Simulation summary

Experimentally, unstrained PbSe (Fm-3m) has a hole mass of 0.34 m_e (weighted average). When rock-salt lead monoselenide (space group Fm-3m) (ε_biax = +2.25% in the (001) plane, all other strains zero) is calculated with r²SCAN, the hole mass (harmonic mean over directions) is 0.150 m_e, the energy relative to the unstrained cell is 11.63 meV/atom and the mean in-plane stress, positive in tension is 2.748 GPa.
We ran GLLB-SC on fluorite calcium difluoride (+2% isotropic strain within the (111) plane) and found that its hole mass (harmonic mean over directions) is 1.276 m_e.
When NaNCO (space group R3m) is calculated with GLLB-SC, the hole mass (harmonic mean over directions) is 2.275 m_e.
In the lab, unstrained SiC (3C, F-43m) shows a hole mass of 0.45 m_e. We ran optB88-vdW on zinc-blende carborundum (-1.6% uniaxial deformation along [110]) and found that its hole mass (harmonic mean over directions) is 0.515 m_e, its energy relative to the unstrained cell is 3.975 meV/atom and its uniaxial stress, positive in tension is -7.715 GPa.
When layered LiCoO2 (space group R-3m) (at 10 GPa) is calculated with GGA-PBEsol (remark: doubtful), the hole mass (harmonic mean over directions) is 3.075 m_e.
We ran DFT-LDA on In2AlP2As (space group I-4m2) and found that its hole mass (harmonic mean over directions) is 0.161 m_e, its shear modulus (Hill average) is 35.39 GPa, its Young's modulus (Hill average) is 91.53 GPa, its elastic constant C11 is 130.4 GPa and its elastic constant C12 is 35.09 GPa.
When CaMg2Sb2 (space group P-3m1) (-1.5% isotropic strain within the (0001) plane) is calculated with WC, the hole mass (harmonic mean over directions) is 0.227 m_e.
When ordered AlP0.5Sb0.5 (space group P-4m2) (-0.75% uniaxial deformation along [001]) is calculated with PBE+D3, the hole mass (harmonic mean over directions) is 0.243 m_e.
When B6O (space group R-3m) (-3% biaxial strain in the (0001) plane, other dimensions held) is calculated with GGA-PBEsol (remark: doubtful), the hole mass (harmonic mean over directions) is 0.554 m_e.
When CdTe (F-43m) is measured, the hole mass is 0.75 m_e (zincblende). We ran r2SCAN+rVV10 on zinc-blende cadmium(II) telluride and found that its hole mass (harmonic mean over directions) is 0.202 m_e.
When cassiterite (tin(IV) oxide) is calculated with GGA-PBE, the hole mass (harmonic mean over directions) is 1.410 m_e.
We ran GGA-PBEsol on cubic barium difluoride (space group Fm-3m) (+1.5% uniaxial deformation along [110]) (remark: doubtful) and found that its hole mass (harmonic mean over directions) is 3.943 m_e.
When ordered LiI0.875Cl0.125 (space group Fm-3m) is calculated with GGA-PBE, the hole mass (harmonic mean over directions) is 0.683 m_e.
We ran GGA-PBEsol on LuScInN3 (space group I4mm) and found that its hole mass (harmonic mean over directions) is 0.323 m_e, its shear modulus (Hill average) is 125.8 GPa, its Young's modulus (Hill average) is 308.8 GPa, its elastic constant C11 is 372.1 GPa and its elastic constant C12 is 79.62 GPa.
We ran SCAN on ScGaAlN3 (space group I4mm) and found that its hole mass (harmonic mean over directions) is 0.357 m_e.
When wurtzite Si0.5Ge0.5 (ε_biax = -2.4% in the (0001) plane, all other strains zero) is calculated with r²SCAN, the hole mass (harmonic mean over directions) is 0.202 m_e, the energy relative to the unstrained cell is 18.62 meV/atom and the mean in-plane stress, positive in tension is -6.007 GPa.
When ordered Mg0.5Zn0.5O (space group P4/mmm) (-1.2% isotropic strain within the (001) plane) is calculated with GGA-PBE (remark: doubtful), the hole mass (harmonic mean over directions) is 0.945 m_e.
When NaInO2 (sodium indate) (space group R-3m) is calculated with DFT-LDA, the hole mass (harmonic mean over directions) is 1.308 m_e.
When CaZn2As2 (space group P-3m1) (with the lattice vectors of CaZn2P2) is calculated with DFT-LDA, the hole mass (harmonic mean over directions) is 0.153 m_e.
We ran TPSS on Sc2GaN3 (space group I4/mmm) and found that its hole mass (harmonic mean over directions) is 0.345 m_e.
When CaMg2N2 (calcium magnesium nitride) (space group P-3m1) is calculated with GGA-PBEsol, the hole mass (harmonic mean over directions) is 0.456 m_e, the shear modulus (Hill average) is 77.67 GPa, the Young's modulus (Hill average) is 187.9 GPa, the elastic constant C11 is 223.4 GPa and the elastic constant C12 is 66.58 GPa.
When unstrained BP (F-43m) is measured, the shear modulus is 136 GPa and the Young's modulus is 324 GPa. We ran GGA-PBEsol on zinc-blende boron monophosphide (+1.6% uniaxial deformation along [001]) and found that its hole mass (harmonic mean over directions) is 0.275 m_e, its shear modulus (Hill average) is 160.8 GPa, its Young's modulus (Hill average) is 363.1 GPa, its energy relative to the unstrained cell is 2.881 meV/atom and its uniaxial stress, positive in tension is 5.064 GPa.
When B2NP (space group P3m1) (+1.5% isotropic strain within the (0001) plane) is calculated with GGA-PBEsol, the hole mass (harmonic mean over directions) is 0.328 m_e, the energy relative to the unstrained cell is 6.323 meV/atom and the mean in-plane stress, positive in tension is 7.766 GPa.
When CsCl-type caesium iodide is calculated with DFT-LDA, the hole mass (harmonic mean over directions) is 0.756 m_e.